Compound	Functional	Remark	Result
orthorhombic CoGe2(110) on hexagonal AuSn(10-10)	r2SCAN+rVV10	-	work per unit area to separate the interface into two free surfaces 1.78 J m⁻²; minimum interfacial distance 2.52 Å; work function of CoGe2 minus that of AuSn 0.12 eV
tetragonal TiSb2(112) on rhombohedral RbSmS2(10-14)	r2SCAN+rVV10	this method failed a lab check: work of separation	work per unit area to separate the interface into two free surfaces 0.67 J m⁻²
P21/m HfTe3(001) on R-3c AlF3(11-20)	r2SCAN+rVV10	this method failed a lab check: work of separation	work per unit area to separate the interface into two free surfaces 0.23 J m⁻²
cubic KBr(110) on rhombohedral CaPtF6(01-12)	r2SCAN+rVV10	-	work per unit area to separate the interface into two free surfaces 0.38 J m⁻²; minimum interfacial distance 2.48 Å; interface dipole Δ -1.08 eV
antifluorite Rh2P(100) on cubic Ni3Ge(100)	r2SCAN+rVV10	-	work per unit area to separate the interface into two free surfaces 4.81 J m⁻²; minimum interfacial distance 2.47 Å; work function of Rh2P minus that of Ni3Ge -0.33 eV
tetragonal CdZnTe2(100) [zincblende (110)] on trigonal Pr2O2Se(0001)	r2SCAN+rVV10	-	work per unit area to separate the interface into two free surfaces 0.35 J m⁻²; minimum interfacial distance 2.26 Å; interface dipole Δ 0.79 eV
B2 TbMg(100) on orthorhombic Y3GaO6(110)	r2SCAN+rVV10	this method failed a lab check: work of separation	work per unit area to separate the interface into two free surfaces 1.63 J m⁻²
cubic CdTe(100) on cubic MgSe2(100)	r2SCAN+rVV10	-	work per unit area to separate the interface into two free surfaces 0.57 J m⁻²; minimum interfacial distance 2.77 Å; interface dipole Δ -0.33 eV
Fd-3m TiW(100) [bcc (100)] on C2/m TiO(20-1)	r2SCAN+rVV10	-	work per unit area to separate the interface into two free surfaces 2.61 J m⁻²; minimum interfacial distance 2.06 Å; work function of TiW minus that of TiO 1.14 eV
CuAu(101) on N-ended TaN(11−21) (ε-TaN structure)	r2SCAN+rVV10	-	reversible work per unit area to separate the interface into two free surfaces 2.18 J m⁻²; work of adhesion W_ad (at most 2γ_metal) 2.18 J m⁻²; Young–Dupré contact angle 57 deg; metal–substrate distance 1.83 Å
β-Mg2Si(111) on cubic SrCl2(111)	r2SCAN+rVV10	-	work per unit area to separate the interface into two free surfaces 0.28 J m⁻²; minimum interfacial distance 2.73 Å; interface dipole Δ 0.53 eV
tetragonal Hf3Si2(110) on orthorhombic MoO3(100)	r2SCAN+rVV10	this method failed a lab check: work of separation	work per unit area to separate the interface into two free surfaces 4.36 J m⁻²